## ScTa2Ga4 in I4/mmm
MACE-MPA-0 (machine-learned potential) results
Voigt–Reuss–Hill shear modulus: 60.13 GPa
Hill-averaged Young's modulus: 155.2 GPa
second-order elastic constant C11: 186.4 GPa
second-order elastic constant C12: 106.2 GPa
second-order elastic constant C13: 76.56 GPa
second-order elastic constant C33: 219.6 GPa

## hexagonal Ti4Al3 in P6_3/m
EAM (force field) results
Voigt–Reuss–Hill shear modulus: 24.88 GPa
Hill-averaged Young's modulus: 67.42 GPa
second-order elastic constant C11: 111.0 GPa
second-order elastic constant C12: 64.51 GPa
second-order elastic constant C13: 48.35 GPa
second-order elastic constant C33: 155.4 GPa

## tetragonal Ta3Cr in P4/mmm
MACE-MPA-0 (machine-learned potential) results
Voigt–Reuss–Hill shear modulus: 66.65 GPa
Hill-averaged Young's modulus: 182.3 GPa
second-order elastic constant C11: 355.6 GPa
second-order elastic constant C12: 184.0 GPa
second-order elastic constant C13: 173.2 GPa
second-order elastic constant C33: 304.6 GPa

## rhombohedral Sc5N4 in R-3m
PET-OMAD-S (machine-learned potential) results
Voigt–Reuss–Hill shear modulus: 82.70 GPa
Hill-averaged Young's modulus: 209.8 GPa
second-order elastic constant C11: 326.0 GPa
second-order elastic constant C12: 77.68 GPa
second-order elastic constant C13: 68.00 GPa
second-order elastic constant C33: 284.2 GPa

## orthorhombic CdZn4S3Te2 in Imm2
Stillinger-Weber (force field) results
Voigt–Reuss–Hill shear modulus: 28.44 GPa
Hill-averaged Young's modulus: 76.33 GPa
Voigt-Reuss-Hill Poisson ratio ν_VRH: 0.342
polycrystalline P-wave velocity: 4.872 km/s
polycrystalline transverse sound velocity: 2.389 km/s
elastic Debye temperature θD: 276.3 K

## CdHg2S3 in Cmc21
DFT-PBEsol results
Voigt–Reuss–Hill shear modulus: 15.96 GPa
Hill-averaged Young's modulus: 43.99 GPa
Voigt-Reuss-Hill Poisson ratio ν_VRH: 0.378
polycrystalline P-wave velocity: 3.494 km/s
polycrystalline transverse sound velocity: 1.546 km/s
elastic Debye temperature θD: 177.0 K

## orthorhombic Pt5Ag in Cmmm
EAM (force field) results
Voigt–Reuss–Hill shear modulus: 63.73 GPa
Hill-averaged Young's modulus: 177.0 GPa
Voigt-Reuss-Hill Poisson ratio ν_VRH: 0.389
polycrystalline P-wave velocity: 4.190 km/s
polycrystalline transverse sound velocity: 1.789 km/s
elastic Debye temperature θD: 243.8 K

## tetragonal Fe2IrAl3 in P4/mmm
MACE-MPA-0 (machine-learned potential) results
Voigt–Reuss–Hill shear modulus: 104.9 GPa
Hill-averaged Young's modulus: 259.1 GPa
second-order elastic constant C11: 254.8 GPa
second-order elastic constant C12: 103.0 GPa
second-order elastic constant C13: 118.2 GPa
second-order elastic constant C33: 283.0 GPa

## orthorhombic LaYCu4Si4 in Cmmm
MACE-MPA-0 (machine-learned potential) results
Voigt–Reuss–Hill shear modulus: 65.72 GPa
Hill-averaged Young's modulus: 163.6 GPa
highest Γ-point phonon frequency of the simulation cell: 404.7 cm-1
energy of mixing ΔE_mix (reference states: YCu2Si2 and LaCu2Si2, both in space group I4/mmm): 10.58 meV per atom
Voigt-Reuss-Hill Poisson ratio ν_VRH: 0.245
polycrystalline P-wave velocity: 5.723 km/s

## monoclinic AuRhGeSeS3 in C2/m
MACE-MPA-0 (machine-learned potential) results
Voigt–Reuss–Hill shear modulus: 30.00 GPa
Hill-averaged Young's modulus: 80.50 GPa
highest Γ-point phonon frequency of the simulation cell: 349.1 cm-1
energy of mixing ΔE_mix (reference states: AuRhGeS4 and AuRhGeSe4, both in space group Imma): 1.716 meV per atom
Voigt-Reuss-Hill Poisson ratio ν_VRH: 0.342
polycrystalline P-wave velocity: 4.371 km/s

## trigonal Ta2Nb2CN3 in P-3m1
SevenNet-0 (machine-learned potential) results
Voigt–Reuss–Hill shear modulus: 89.00 GPa
Hill-averaged Young's modulus: 241.7 GPa
second-order elastic constant C11: 396.1 GPa
second-order elastic constant C12: 210.2 GPa
second-order elastic constant C13: 222.3 GPa
second-order elastic constant C33: 460.6 GPa

## BaSI in C2/m
DFT-PBEsol results
Voigt–Reuss–Hill shear modulus: 10.15 GPa
Hill-averaged Young's modulus: 26.52 GPa
Voigt-Reuss-Hill Poisson ratio ν_VRH: 0.306
polycrystalline P-wave velocity: 2.781 km/s
polycrystalline transverse sound velocity: 1.470 km/s